DFT results

We ran r²SCAN on Sc4PtAl3 [P4/mmm] and found that its electronic DOS at the Fermi energy is 0.36 per eV per atom. We ran r²SCAN on SrYGa2 [P4/mmm, tetragonal] and found that its electronic DOS at the Fermi energy is 0.45 per eV per atom. We ran r²SCAN on Hf4CS5 [C2/m, monoclinic] and found that its electronic DOS at the Fermi energy is 0.30 per eV per atom. We ran r²SCAN on La2Ru2Sn2N [C2/m, monoclinic] and found that its electronic DOS at the Fermi energy is 0.51 per eV per atom. When ScHfIrPd [F-43m, cubic] is calculated with r²SCAN, the electronic DOS at the Fermi energy is 0.56 per eV per atom. When MgTiPtZn [F-43m, cubic] is calculated with r²SCAN, the electronic DOS at the Fermi energy is 0.48 per eV per atom. We ran r²SCAN on Mn3VS8 [P63mc, hexagonal] and found that its electronic DOS at the Fermi energy is 0.33 per eV per atom. When CaPd3Bi2 [C2/m, monoclinic] is calculated with r²SCAN, the electronic DOS at the Fermi energy is 0.41 per eV per atom.